V8Mo in I4/mmm, (101) surface, 11.3 Å film
functional: r2SCAN+SOC
remark: doubtful: it includes the strain energy of another functional's geometry
γ$_{surf}$: 2.79 J m⁻²

AlCrIn$_{2}$O$_{6}$ in R3, No. 146
functional: DFT-LDA
Voigt-Reuss-Hill Poisson ratio ν$_{VRH}$: 0.290
polycrystalline longitudinal sound velocity: 7.073 km s⁻¹
v$_{t}$ (polycrystal): 3.843 km s⁻¹
Debye temperature Θ$_{D}$ from the average sound velocity: 588.6 K